First-principles data

NiSi(010) (clean surface, Pnma indexing, b = shortest axis), surface Ni atom (bonded to H and 4 Si, and to B of the adsorbate; 0.3 Å above the adsorbate-free surface's top heavy atom; one of 2 alike) beside intact adsorbed B2H6, areal coverage of 0.89 per square nanometer
functional: r2SCAN+rVV10
remark: the thin slab distorts; the surface is metastable, as it has a lower form; at best metastable, as a reacted form is lower; a bond of the surface opens
bond length Ni-H: 1.60 Å
shortest bond length Ni-Si: 2.28 Å
longest bond length Ni-Si: 2.37 Å
bond length Ni-B (to the adsorbate): 2.20 Å

clean NiAl(110), surface Ni atom (bonded to H, 6 Al and 4 Ni, and to Si of the adsorbate; level with the adsorbate-free surface's top heavy atom; one of 2 alike) beside intact adsorbed SiH3(NiPr2), areal coverage of 1.08 per square nanometer
functional: r2SCAN+rVV10
remark: partly dissociated, with a bond stretched by over 18%
bond length Ni-H: 1.55 Å
shortest bond length Ni-Al: 2.51 Å
longest bond length Ni-Al: 2.56 Å
shortest bond length Ni-Ni: 2.80 Å
longest bond length Ni-Ni: 2.95 Å
bond length Ni-Si (to the adsorbate): 2.32 Å